SrHOI (space group No. 12), I-site Br, dopant: Br, 25% by DFT-LDA → computed widest gap near the Fermi level 3.551 eV, computed gap between filled and empty levels 3.551 eV